{"formula": "bare Mo(110)", "case": "bis(ethylcyclopentadienyl)ruthenium adsorbed on a full inhibitor layer of acetic acid (bound by AcOH → C2H3O* + O* + ½ H2; 3.9 per nm²), less one molecule per cell,, 1.54 nm² cell, gas at 10 Pa", "xc": "transition-state theory on r²SCAN+rVV10", "remark": "not checked against measurements; with estimated vibrations", "log10 of the equilibrium fractional coverage by the intact molecule, ignoring reactions (250 °C)": -3.6}
{"formula": "Ru", "sg": "P6₃/mmc", "case": "self-supporting film (orientation (10-10), thickness 1.41 nm), 12 atomic layers, both faces Ru-terminated and cut 0.78 Å above the next layer", "xc": "DFT-r2SCAN", "remark": "magnetic here, unlike the bulk, perhaps spuriously", "relaxed interlayer spacing (layers 1 and 2 from the top) [Å]": 0.686, "relaxed interlayer spacing (layers 2 and 3 from the top) [Å]": 1.547, "relaxed interlayer spacing (layers 3 and 4 from the top) [Å]": 0.778}
{"formula": "amorphous In-Ga-Zn oxide (In:Ga:Zn = 2:1:1)", "case": "12 O atoms (those within 4 Å of the defect) at an O vacancy (charge 0; the missing O was bonded to 2 In and 2 Zn; nearest metals In at 1.3 Å, In at 1.8 Å, Zn at 2.3 Å, Zn at 2.7 Å and Ga at 3.5 Å)", "xc": "DFT-r2SCAN", "remark": "not checked against measurements; a learned potential made the glass; includes a lasting rearrangement of the glass", "mean initial-state O 1s binding-energy shift (relative to the same atoms without the defect) [eV]": 0.00}
{"formula": "hydroxylated (010) surface of β-Ga₂O₃ with OH densities of 5.8 nm⁻² (terminal) and 5.8 nm⁻² (bridging)", "case": "C atom (in C9H24HfN3; bonded to 3 H and C; one of 3 alike) of the adsorbed product of the step O-H* + Hf(NEtMe)4 → O-Hf(NEtMe)3* + HNEtMe, coverage 0.73 per nm²", "xc": "HSE06 ΔSCF on r²SCAN+rVV10 geometries", "remark": "not checked against measurements; the product may have lower forms", "core-level C 1s binding-energy shift (relative to C bonded to 3 H and C in gaseous Hf(NEtMe)4) [eV]": -0.78}
{"formula": "CH₂CH₂CH₂CH₂CH₂CH₂CH₂CH₂ ring adsorbed on Cu(111)", "xc": "rev-vdW-DF2", "zero-point energy change on adsorption [eV]": -0.04, "net Bader charge on the adsorbate [e]": -0.04, "work function change on adsorption (one adsorbate per 0.9 nm²) [eV]": -0.53, "highest harmonic wavenumber of the adsorbate [cm-1]": 2973}
{"formula": "a (110) superlattice of rutile TiO2 and GeO2", "case": "1 and 3 cation planes in turn, stress-free, space group Pmm2, the ideal rutile cell's axes a ≤ b, single domain at 0 K and fixed strain", "xc": "DFT (LDA)", "remark": "the same calculation in r2SCAN+rVV10 missed its lab check; functionals disagree on whether it's polar; the cell is polar, so this may be a frozen ferroelectric's response; undoped rutile TiO2 comes out much too soft", "mean static permittivity": 65.3, "static permittivity normal to the layers": 18.8, "static permittivity along a": 22.6, "static permittivity along b": 22.6, "static permittivity along c": 151}
{"formula": "gas-phase reaction Al(C2H5)2Cp → Al(C2H5)(CH2)Cp + CH3", "xc": "a collision-limit estimate on CCSD(T)//PBE0-D3(BJ) with Lindemann falloff", "remark": "not checked against measurements", "log10 of an upper bound on the rate constant in s⁻¹ (300 °C, in 100 Pa of N2)": -11.8}
{"formula": "Ir(111) with adsorbed CH₃CHC(O)CHCHCHC", "xc": "RPBE//rev-vdW-DF2", "remark": "the same calculation in rev-vdW-DF2 missed its lab check", "formation energy (against CH4(g), H2O(g) and H2(g)) [eV]": 8.98}
{"formula": "reaction 21/4 RhSi(s) + RhF6(g) → 5/4 Rh5Si3(s) + 3/2 SiF4(g)", "xc": "optB88-vdW//rev-vdW-DF2", "remark": "this method missed its lab check, putting depositions too far uphill", "electronic reaction energy [eV]": -13.75, "reaction free energy with each gas at 1 bar (200 °C) [eV]": -14.18, "reaction free energy with each gas at 1 bar (300 °C) [eV]": -14.28, "reaction free energy with each gas at 1 bar (400 °C) [eV]": -14.37}
{"formula": "cubic BAs", "case": "molybdenum at the boron position, charge +1, 2 unpaired electrons, no free-carrier scattering", "xc": "r²SCAN + T-matrix and Boltzmann transport", "remark": "this method missed its lab check on dopants that give free carriers; leaves out scattering by the defect's spin or reorientation", "threshold defect concentration (lowering the lattice thermal conductivity at 300 K by 10%) [cm⁻³]": 3.8e+17, "threshold defect concentration (lowering the lattice thermal conductivity at 300 K by 50%) [cm⁻³]": 4.1e+18}
{"formula": "Sc-doped rocksalt AlN with 50% of the cation sites substituted", "case": "stress-free, one quasi-random Al24Sc24N48 cell", "xc": "DFT-r2SCAN", "lattice constant a [Å]": 4.297}
{"formula": "gaseous B(NMe3)⁺", "case": "cation of: (trimethylamine)boron", "xc": "ωB97M-V//ωB97X-D3(BJ)", "ground-state spin multiplicity": 1}
{"formula": "gas-phase reaction AlCl2(NEtMe) → AlHCl2 + MeN=CHMe", "xc": "r²SCAN-D4//PBE0-D3(BJ)", "remark": "not checked against measurements", "reaction enthalpy at 298 K [kJ/mol]": 165.1}
{"formula": "(0001) face of α-quartz (SiO₂) carrying 9.7 geminal silanol groups per square nanometre", "case": "ordered monolayer of the aminosilane C12H29NSi (O-H* + R-SiMe2(NMe2) → O-SiMe2R* + HNMe2, R = octyl), 3.25 molecules per nm², 2 per cell", "xc": "optB88-vdW on rev-vdW-DF2 geometries", "remark": "not checked against measurements", "reaction energy per molecule (from the uncoated surface and the gas, negative if favourable) [eV]": -1.07}
{"formula": "amorphous InGaZnO4", "case": "O atom (bonded to 2 In, 1 Ga and 1 Zn; to 1 In, 1 Ga and 1 Zn without the defect; 3.55 Å from the defect) at an O vacancy holding one H (charge +1; as H on metal; the missing O was bonded to 1 In and 3 Zn; nearest metals Zn at 1.9 Å, Zn at 2.0 Å, In at 2.0 Å, Zn at 2.8 Å and Zn at 3.3 Å)", "xc": "DFT-r2SCAN", "remark": "such values missed their lab check; a learned potential made the glass; includes a lasting rearrangement of the glass", "quadrupole coupling C_Q of ¹⁷O [MHz]": -3.13, "field-gradient asymmetry η": 0.77}
{"formula": "dissociation of gaseous SnH(OH)₃⁺ into Sn(OH)₃ and H⁺", "xc": "ωB97M-V//ωB97X-D3(BJ)", "remark": "not checked against measurements", "dissociation energy at 0 K [eV]": 6.13}
{"formula": "gaseous BF2(NH3)", "case": "name: amminedifluoroboron", "xc": "binary-encounter-Bethe (BEB) theory on Hartree-Fock orbitals with an ωB97M-V threshold", "remark": "not checked against measurements", "peak total electron-impact ionization cross section [Å²]": 6.57, "electron energy at the peak of the ionization cross section [eV]": 96}
{"formula": "wurtzite Al₀.₆₇Sc₀.₃₃N with 4.17% Zn and 4.17% Ti on the cation sublattice", "case": "stress-free, one quasi-random Al28Sc16Ti2Zn2N48 cell, single domain", "xc": "DFT-HSE06", "remark": "not checked against measurements", "piezoelectric constant e33 [C/m²]": 2.68, "piezoelectric constant e31 [C/m²]": -0.67, "piezoelectric constant e15 [C/m²]": -0.21, "piezoelectric constant e31,f of a clamped film [C/m²]": -2.53}
{"formula": "gas-phase abstraction Ni(tmeda)Cl2 + H → Ni(tmeda)Cl + HCl", "case": "tmeda: tetramethylethylenediamine", "xc": "transition-state theory with Eckart tunneling on r²SCAN-D4//ωB97X-D3(BJ)", "remark": "not checked against measurements; in ωB97M-V at 300 °C it's limited by collisions, so only an upper bound; overstated, as the saddle lies below the reactants", "log10 of the rate constant in cm³ molecule⁻¹ s⁻¹ (100 °C, high-pressure limit)": -8.7, "log10 of the rate constant in cm³ molecule⁻¹ s⁻¹ (200 °C, high-pressure limit)": -8.6, "log10 of the rate constant in cm³ molecule⁻¹ s⁻¹ (300 °C, high-pressure limit)": -8.6, "log10 of the rate constant in cm³ molecule⁻¹ s⁻¹ (400 °C, high-pressure limit)": -8.5}
{"formula": "ordered Hf₀.₅Zr₀.₅O₂", "sg": "P2₁", "case": "cerium at the zirconium position, an ordered alloy", "xc": "DFT-r2SCAN", "unpaired electrons (charge 0)": 0.0, "unpaired electrons (charge -1)": 1, "local moment on the Ce atom (charge -1, in its PAW sphere) [μB]": 0.92}
{"formula": "fourth intermediate in the aqueous cleavage of the Si-N bond of Si(OSiH3)2(NH2)-NHSiH3 (a cluster model of silicon oxynitride) by water (helped by H3PO4)", "case": "3 further explicit waters, etchant at 1 mol/L, associative path; at this point: adduct", "xc": "ωB97M-V/SMD//B3LYP-D4", "Si-N Wiberg bond order (bond to the leaving group)": 0.44, "intrinsic atomic orbital charge on the central Si [e]": 1.77, "intrinsic atomic orbital charge on the leaving N [e]": -0.91}
{"formula": "adsorbed HCp on the (110) surface of IrAl terminated by both aluminum and iridium", "xc": "optB88-vdW//rev-vdW-DF2", "remark": "the same calculation in rev-vdW-DF2 missed its lab check", "adsorption energy (negative if bound) [eV]": -1.87, "formation energy (against CH4(g) and H2(g)) [eV]": 4.11}
{"formula": "Al6Re", "sg": "Cmcm", "case": "interstitial Al", "xc": "PBEsol + transition-state theory with r²SCAN vibrations", "remark": "the same calculation in r2SCAN missed its lab check on diffusion in compounds", "log10 of the defect's own diffusion coefficient in cm²/s at 300 °C (along b)": -7.7}
{"formula": "gaseous RuOCl2⁻", "case": "doublet, anion of: dichlorooxoruthenium", "xc": "r²SCAN-D4//ωB97X-D3(BJ)", "electronic energy of the quartet relative to the doublet [eV]": 0.08}
{"formula": "gaseous LaH2(OH)", "case": "name: dihydrido(hydroxo)lanthanum", "xc": "binary-encounter-Bethe (BEB) theory on Hartree-Fock orbitals with an ωB97M-V threshold", "remark": "not checked against measurements; Hartree-Fock's electronic state may differ from DFT's", "total electron-impact ionization cross section at 10 eV [Å²]": 0.487, "total electron-impact ionization cross section at 12 eV [Å²]": 1.51, "total electron-impact ionization cross section at 15 eV [Å²]": 2.99, "total electron-impact ionization cross section at 20 eV [Å²]": 4.93, "total electron-impact ionization cross section at 30 eV [Å²]": 7.02, "total electron-impact ionization cross section at 50 eV [Å²]": 8.57}
{"formula": "dissociative ionization of gaseous SeO₂Br into SeOBr + O⁺ + 2 e⁻ by electron impact", "xc": "CCSD(T)//ωB97X-D3(BJ)", "remark": "not checked against measurements", "thermochemical threshold energy at 0 K [eV]": 16.01}
{"formula": "monoclinic ZrO2", "sg": "P21/c", "case": "La on Zr's site, charge +2, spin 3/2, about C1 symmetry, nucleus: O with 3 Zr at 2.16 to 2.30 Å and 1 O at 2.39 Å, with the most spin", "xc": "DD-PBE0 on HSE06 geometries", "remark": "a lower, rearranged state exists", "isotropic ¹⁷O hyperfine coupling a [MHz]": -13.4, "axial ¹⁷O hyperfine coupling b (A∥ = a + 2b) [MHz]": -39.5, "quadrupole coupling eQVzz/h of ¹⁷O [MHz]": -14.0, "net spin on the atom (in its Voronoi cell) [electrons]": 0.796}
{"formula": "amorphous In-Ga oxide (In:Ga = 1:1)", "case": "In atom (neighbours O at 2.07, 2.10, 2.10, 2.16 and 2.26 Å; nearest metal In at 3.17 Å; 5.02 Å from the defect) at an O vacancy (charge +1; the missing O was bonded to 1 In and 2 Ga; nearest metals In at 1.5 Å, Ga at 1.8 Å, Ga at 3.5 Å, Ga at 3.5 Å and In at 3.5 Å)", "xc": "HSE06 on r²SCAN geometries", "remark": "a learned potential made the glass; this form is never the stable one in HSE06", "net s spin on the atom (in its PAW sphere) [electrons]": 0.002, "net p spin on the atom (in its PAW sphere) [electrons]": 0.002, "net d spin on the atom (in its PAW sphere) [electrons]": 0.001}
{"formula": "gas-phase reaction Si(NMe2)(OMe)3 → SiH(OMe)3 + MeN=CH2", "xc": "r²SCAN-D4//PBE0-D3(BJ)", "remark": "not checked against measurements; a structure keeps a stray imaginary mode", "activation enthalpy at 298 K (one step) [kJ/mol]": 310.3}
{"formula": "bare (0001) face of cobalt", "case": "reaction SiMe3(NMe2) → C5H14NSi* + H* (by C-H scission; SiMe3(NMe2) = (dimethylamino)trimethylsilane), 0.84 nm² cell", "xc": "r²SCAN+rVV10", "Bader charge of the reacting Co atom at the transition state [e]": 0.03, "Bader charge of the reacting C atom at the transition state [e]": 0.56, "Bader charge of the reacting H atom at the transition state [e]": -0.29}
{"formula": "gaseous FeF2(CO)2⁻", "case": "quartet, anion of: dicarbonyldifluoroiron", "xc": "ωB97M-V//ωB97X-D3(BJ)", "remark": "a ground state's spin is unsure; spin-contaminated", "electronic energy of the doublet relative to the quartet [eV]": 0.35}
{"formula": "AlN(10-10), with one F on each top Al and one H on each top N, after adsorbing 8.6 HF per nm²", "case": "removal of one surface atom as NH3(g), 0.93 nm² cell", "xc": "HSE06//r²SCAN+rVV10", "remark": "not checked against measurements; a rebuilt layer, which a real surface needn't reach; an upper bound", "removal energy (at the easiest site found, with any ligands taken from the surface) [eV]": 1.54}